Calculated properties

compound, space group, system, functional, remark, result
reactant adduct in the vapor-phase ligand-exchange step Ti(CH₃)Cl₃ + AlH(CH₃)₂ → TiH(CH₃)Cl₂ + Al(CH₃)₂Cl, -, singlet state, ωB97M-V//ωB97X-D3(BJ), not checked against measurements, ΔH_298 with respect to the isolated reactants -41.9 kJ mol⁻¹
alpha-alumina, -, "C substituting for O neighboring Y substituting for Al, most favourable atomic arrangement for each defect charge", DD-r2SCAN, the supercell may bias an open shell's anisotropy; not checked against measurements, "algebraically smallest eigenvalue of P_ij, the elastic dipole tensor, in the 0 charge state (positive if the crystal expands) 22.7 eV; P_2 (q = 0), elastic dipole tensor eigenvalue with P_1 ≤ P_2 ≤ P_3 (positive for expansion) 30.8 eV; largest eigenvalue of the defect force-dipole tensor at charge 0 (positive when the defect expands the lattice) 40.3 eV"
"Te-doped AlN (P63mc, 1.39% of N sites substituted, 6.7×10²⁰ cm⁻³)", -, "periodic array of neutral dopants, undoped r2SCAN lattice, site symmetry m, no SOC", LAK on r2SCAN geometries, not checked against measurements, "calculated centroid of the majority-spin Te p-derived in-gap level, measured from the valence band maximum 0.69 eV; calculated bottom of the majority-spin Te p level in the gap above the valence band edge 0.47 eV; calculated top of the majority-spin Te p impurity band in the band gap, measured from the valence band maximum 0.90 eV; filling fraction of the majority-spin Te p impurity level within the gap 100 %; majority-spin Te p gap-level weight on Te 39 %"
Ga dangling bond (backed by three N) with added NH2 near the interface of HfO2 on GaN(0001), -, "d = 0.7 Å into GaN, interface 1: Ga-polar GaN(0001)/HfO₂", DFT-r2SCAN, "one site in one model; the site was built around H, so may be tight; a lower structure may be missing; the passivant also bonds to other atoms; its depth differs with its charge; not checked against measurements", "E_b (positive if bound) relative to an isolated NH₂ radical at fixed charge 0 4.25 eV; binding energy (positive if bound) relative to a free NH₂ radical, Fermi level at the VBM of GaN 2.06 eV; E_b relative to an isolated NH₂ radical (positive if bound), E_F at midgap of GaN 3.25 eV; binding energy relative to the gas-phase NH₂ radical (positive when bound), Fermi energy at the CBM of GaN 4.25 eV"
m-zirconia, -, "Hf substituting for Zr neighboring Ta substituting for Zr, charge 0, spin 1/2, about C1 symmetry, nucleus: Ta with 7 O at 2.01 to 2.24 Å, part of the defect and with the most spin", DFT-HSE06, "transition-metal guests' couplings missed their lab check; much of the isotropic part may be the PAW potential's error; the PAW potential made test molecules' isotropic parts too large; the orbital term is left out, and may be large; the isotropic part lacks core polarization; in a test radical the isotropic part was over 25% off the all-electron value", smallest-magnitude principal value of the ¹⁸¹Ta hyperfine coupling tensor -284 MHz; principal ¹⁸¹Ta HFCC (second largest in magnitude) -512 MHz; ¹⁸¹Ta hyperfine tensor principal value of largest magnitude -532 MHz
CdF2(111), -, "ligand transfer F* + AlCl(CH3)2 → Cl* + AlF(CH3)2, which hands Cl to a top Cd atom (originally bonded to 7 F), 1.50 nm² cell", ωB97M-V//r2SCAN+rVV10, not checked against measurements, reactant adsorption energy before reaction (negative means binding) -1.96 eV; ΔE (separated reactants → separated products) -0.98 eV
bare (100)-oriented TiN surface, -, "ordered monolayer of the phosphonic acid C11H23O3P (R-PO(OH)2 → RPO3H* + ½ H2, R = undec-10-enyl), 3.74 molecules/nm², 1 per cell", r2SCAN+rVV10 on rev-vdW-DF2 geometries, this kind of calculation missed its lab check; such changes were mostly too negative, work function shift ΔΦ on coating 0.82 eV
the gas-phase protolysis Ta(CH3O)2Cl3 + CH3OH → Ta(CH3O)3Cl2 + HCl, -, -, ωB97X-D3(BJ), -, length of the new tantalum–oxygen bond in the first reaction product 1.86 Å; Mayer bond order (MBO) of the newly formed Ta–O bond in the first product 1.19; partial atomic charge (Hirshfeld) on Ta in product 1 0.79 e; length of the newly formed H–Cl bond in the second product 1.28 Å; MBO(H–Cl) for the new bond in the second product 0.99
Co(CO)₃(NO)/CH₃CH₂OH thermal ALD process for Co on Co(0001), -, "doses: 10 Pa for 2 s then 100 Pa for 10 s, with 5 s purges", a mean-field microkinetic model on r2SCAN+rVV10//rev-vdW-DF2 (worse than guessing on published processes), "this model missed its lab check; the model has no sink for the precursor's carbon, so any that stays limits growth; no sign that the precursor is stable", maximum ALD window temperature in a 50–400 °C scan 200 °C
4H-SiC, P63mc, "interstitial Ag, 4H polytype, charge 0, spin 1/2, about Cs symmetry, nucleus: Si with 3 C at 1.79 to 1.96 Å, 1 Ag at 2.15 Å and 3 Si at 2.44 to 2.55 Å, with the most spin", PBEsol on HSE06 geometries, this charge is never the stable one, ∫(ρ↑ − ρ↓) dV over the atom's Voronoi cell 0.273 electrons
non-crystalline In–Ga–Zn oxide with [In]:[Ga]:[Zn] = 2:1:1, -, "O atom (bonded to 1 Ga and 2 Zn; 3.14 Å from the defect) at interstitial H (charge +1; as a hydroxyl; nearest metals Ga at 2.4 Å, Ga at 2.6 Å, Ga at 2.8 Å, In at 3.1 Å and Zn at 3.1 Å)", LAK on r2SCAN geometries, such values missed their lab check; a learned potential made the glass, ¹⁷O quadrupolar coupling constant C_Q 4.84 MHz
uncovered (111) face of palladium, -, "C atom (bonded to O and 2 C, and to Pd of the surface; C-O 1.33 Å, C-C 1.47 to 1.53 Å, C-surface Pd 2.12 Å) of intact adsorbed hexafluoroacetylacetone (enol), surface coverage 0.95 nm⁻²", r2SCAN+rVV10, -, Δz above the uppermost heavy atom of the adsorbate-free surface 2.1 Å